HSE06 predicts that Ba3PbO4 (Cmmm) has a mean electron effective mass of 0.56 electron masses.

SevenNet-l3i5+D3(BJ) (machine-learned potential) gives BaSr2GaO4F (I4/mcm) a volume of 15 Å³ per atom.

SG4 predicts that AgSnBi (Fddd) (remark: doubtful: it includes the strain energy of another functional's geometry) has a formation energy of 0.0 eV per atom.

HSE06 gives Sn5C (Fmmm) (remark: doubtful: it includes the strain energy of another functional's geometry) a formation energy of 0.8 eV per atom.

LDA gives Zr3Ru2Cu (Cmmm) (remark: doubtful: it includes the strain energy of another functional's geometry) a formation energy of -0.4 eV per atom.

r2SCAN gives Ta8Nb2Pd (C2/m) (+0.8% uniaxial strain along [010]) a longest distance from Nb to its first shell of neighbours of 2.851 Å and a mean transverse strain of -0.291 %.

r2SCAN predicts that Hf2VWC4 (C2/m) has a volume of 11 Å³ per atom.

HLE17 gives scandium oxyorthosilicate (Pnma) (remark: doubtful) a hole mass (harmonic mean over directions) of 5.149 m_e.

As measured, Ni3B (Pnma) has a band gap of 0 eV (a metal, no gap). SOGGA predicts that trinickel boride (I-42m) has a calculated band gap of 0.0 eV.

PBEsol+SOC predicts that In3Se (R-3m) has a density of states within about 0.2 eV of the Fermi level of 0.397 states/eV per atom and a mean Fermi velocity of 8.871 10⁵ m/s.

In experiments on CdSe (F-43m), the band gap is 1.7 eV (sphalerite, 300 K, direct). HSE06 predicts that cubic cadmium selenide (F-43m) has a calculated band gap of 1.5 eV.

MACE-MPA-0 (machine-learned potential) gives Ca3RhCu (P2_1/m) (+1.6% biaxial strain in the (100) plane, other dimensions held) an energy relative to the unstrained cell of 3.422 meV/atom and a mean in-plane stress, positive in tension of 1.309 GPa.

r²SCAN+rVV10 predicts that Mn4ZnGaN2 (P-6m2) has a density of states within about 0.2 eV of the Fermi level of 0.441 states/eV per atom, a spin polarisation near the Fermi level of 0.02 % and a largest spin moment on one atom of 3.075 μB.

r²SCAN+D3(BJ) predicts that AuAsS (Pca2_1) (+1.5% biaxial strain in the (001) plane) has a volume of 22 Å³ per atom.

EV93 gives CuBiO2 (P2_1/m) a mean electron effective mass of 0.47 electron masses.

AM05 predicts that ZrCoGe (Pnma) (+1% biaxial strain in the (001) plane) has a density of states within about 0.4 eV of the Fermi level of 0.732 states/eV per atom.

r2SCAN gives V2MoO6 (P-31m) (+1.2% biaxial strain in the (0001) plane) a density of states within about 0.2 eV of the Fermi level of 0.287 states/eV per atom, a spin polarisation near the Fermi level of 100 %, a largest spin moment on one atom of 1.478 μB, an energy relative to the unstrained cell of 3.102 meV/atom and a mean in-plane stress, positive in tension of 4.394 GPa.

PBEsol predicts that Fe4Pt3Ag2 (C2/m) has a density of 13.56 g/cm³, a mean distance to the nearest neighbour of 2.603 Å, a lattice constant a of 8.511 Å, a lattice constant b of 3.862 Å, a lattice constant c of 7.993 Å and a β of the conventional cell of 107.3 °.

HSE06 predicts that BaSr5O6 (C2/m) has a calculated smallest direct gap of 4.447 eV.

r2SCAN predicts that Hf3Zr3GaBi2 (P-62m) (+4.5% biaxial strain in the (11-20) plane) has a lattice constant a of 7.824 Å, a lattice constant c of 4.167 Å, a density of 10.15 g/cm³, a mean distance to the nearest neighbour of 2.873 Å, a shortest distance from Hf to its first shell of neighbours of 2.724 Å and a longest distance from Hf to its first shell of neighbours of 3.678 Å.

r²SCAN+SOC predicts that CrCu3 (Pm-3m) (remark: not the ground state) has a density of states within about 0.2 eV of the Fermi level of 0.401 states/eV per atom, a largest spin moment on one atom of 3.743 μB and a largest orbital moment on one atom, in size of 0.014 μB.

PET-OMat-S (machine-learned potential) gives YPt2Ni (P4/mmm) a bulk modulus of 151 GPa.

r2SCAN predicts that AlGaN2 (P3m1) has a transverse speed of sound in a polycrystal of 5.062 km/s and an elastic Debye temperature of 754.5 K.

MACE-MPA-0 (machine-learned potential) gives YCo3 (R-3m) (+2.4% uniaxial strain along [0001]) an energy relative to the unstrained cell of 3.937 meV/atom and a uniaxial stress, positive in tension of 3.625 GPa.

HSE06 gives NiPd2CuSn4 (C2/m) a density of states within about 0.2 eV of the Fermi level of 0.304 states/eV per atom.

GAM gives GaSb2Se (R3m) (+3.6% shear strain between [0001] and [11-20]) a density of states within about 0.2 eV of the Fermi level of 0.401 states/eV per atom and a mean Fermi velocity of 5.431 10⁵ m/s.

B1WC predicts that tetragonal LiYO2 has a calculated smallest direct gap of 5.767 eV.

PBEsol predicts that TlCdSbBr6 (P312) has a calculated band gap of 2.4 eV.

r2SCAN predicts that Cr2O (Pbcn) has an elastic Debye temperature of 662.2 K.

RPA@PBEsol predicts that Ni2Au (P-3m1) (remark: doubtful: it includes the strain energy of another functional's geometry) has a formation energy of 0.2 eV per atom.

WC predicts that Ta3W3Mo2 (Immm) has a density of states within about 0.2 eV of the Fermi level of 0.477 states/eV per atom.

WC predicts that Ni2In (Cmcm) has a density of states within about 0.2 eV of the Fermi level of 0.728 states/eV per atom.